Computed values

GFN1-xTB (tight binding) run on BeSe [P6₃/mmc, No. 194] finished: E − EZB = 777.3 meV atom⁻¹
PBEsol run on ordered Sc₀.₇₅Ga₀.₂₅N [R3̄m, No. 166] finished: lowest optical-branch frequency at the BZ center (negative for an imaginary mode) = 108.4 cm^-1, one-third of the trace of the high-frequency dielectric tensor = 10.35, long-wavelength refractive index n∞ averaged over polarisation directions = 3.218
PBE run on In3PSb2 [I4/mmm], +0.8% uniaxial strain along [001] finished: mean ε_trans = -0.212 %
SevenNet-0 (machine-learned potential) run on HfZr2N3 [I4/mmm] finished: G_VRH = 99.36 GPa, modulus of elasticity (Hill average) = 265.2 GPa, elastic stiffness coefficient c11 = 392.0 GPa, elastic stiffness coefficient c12 = 242.9 GPa, elastic stiffness coefficient c13 = 166.6 GPa, elastic stiffness coefficient c33 = 465.2 GPa